Computed values

compound & symmetry & method & remark & result \\
\hline
Al3B8BeCrMn7 & Pmm2 & DFT (r2SCAN) & - & largest site-resolved magnetic moment 2.46 μ_B; magnetic polarization J 0.00 T; absolute DOS spin polarization at EF 0.00 % \\
MoN4Yb2 & P21/c & DFT (r2SCAN) & - & largest site-resolved magnetic moment 0.80 μ_B; magnetic polarization J 0.00 T; energy gain of the FM state over the most stable alternative spin configuration -1 meV per magnetic atom \\
Sr2FeRuO6 & Fm-3m & DFT (r2SCAN) & - & largest site-resolved magnetic moment 3.77 μ_B; magnetic polarization J 0.00 T; energy gain of the FM state over the most stable alternative spin configuration -92 meV per magnetic atom \\
FeO2Zn & Pna21 & r2SCANh & the magnetic order is undecided & largest site-resolved magnetic moment 3.24 μ_B; magnetic polarization J 0.00 T \\
RhS3Ti & P1 & r2SCAN+rVV10 & the magnetic order is undecided & largest site-resolved magnetic moment 0.19 μ_B; magnetic polarization J 0.01 T; absolute DOS spin polarization at EF 2 %; energy gain of the FM state over the most stable alternative spin configuration 0.0 meV per magnetic atom \\
CoIr2S5 & C2/c & r2SCAN+rVV10 & - & largest site-resolved magnetic moment 0.81 μ_B; magnetic polarization J 0.09 T; absolute DOS spin polarization at EF 96 %; energy gain of the FM state over the most stable alternative spin configuration 22 meV per magnetic atom \\
CCoZr3 & Cmcm & DFT (r2SCAN) & the magnetic order is undecided & largest site-resolved magnetic moment 1.10 μ_B; magnetic polarization J 0.00 T; absolute DOS spin polarization at EF 0.00 %; energy gain of the FM state over the most stable alternative spin configuration -2 meV per magnetic atom \\
AsMn4Po2 & I4/mmm & DFT (r2SCAN) & - & largest site-resolved magnetic moment 3.98 μ_B; magnetic polarization J 0.00 T; absolute DOS spin polarization at EF 0.00 %; energy gain of the FM state over the most stable alternative spin configuration -277.7 meV per magnetic atom \\
LaF (lanthanum monofluoride) & P4/nmm & DFT (r2SCAN) & - & largest site-resolved magnetic moment 0.05 μ_B; magnetic polarization J 0.00 T; absolute DOS spin polarization at EF 0.00 %; energy gain of the FM state over the most stable alternative spin configuration -81 meV per magnetic atom \\
BaCNi & P4322 & DFT (r2SCAN) & the magnetic order is undecided & largest site-resolved magnetic moment 0.03 μ_B; magnetic polarization J 0.03 T; absolute DOS spin polarization at EF 0.00 % \\
Cu2MgO4 & Fd-3m & DFT (r2SCAN) & - & largest site-resolved magnetic moment 1.04 μ_B; magnetic polarization J 0.65 T; energy gain of the FM state over the most stable alternative spin configuration 9 meV per magnetic atom \\
VSb2Se7 & P-1 & r2SCAN+rVV10 & - & largest site-resolved magnetic moment 1.74 μ_B; magnetic polarization J 0.00 T; absolute DOS spin polarization at EF 0.00 %; energy gain of the FM state over the most stable alternative spin configuration -93 meV per magnetic atom \\
LaSiSr2 & P42/n & DFT (r2SCAN) & - & largest site-resolved magnetic moment 0.22 μ_B; magnetic polarization J 0.00 T; absolute DOS spin polarization at EF 0.00 %; energy gain of the FM state over the most stable alternative spin configuration -59 meV per magnetic atom \\
Sb4Sr5V & P1 & DFT (r2SCAN) & the magnetic order is undecided & largest site-resolved magnetic moment 2.48 μ_B; magnetic polarization J 0.01 T; energy gain of the FM state over the most stable alternative spin configuration 0.0 meV per magnetic atom \\
NiO4Sc2 & P-1 & r2SCAN+U & - & largest site-resolved magnetic moment 1.67 μ_B; magnetic polarization J 0.00 T; energy gain of the FM state over the most stable alternative spin configuration -25 meV per magnetic atom \\
Ba2Mn2O5 & I41/amd & DFT (r2SCAN) & - & largest site-resolved magnetic moment 3.06 μ_B; magnetic polarization J 0.00 T; energy gain of the FM state over the most stable alternative spin configuration -153.8 meV per magnetic atom \\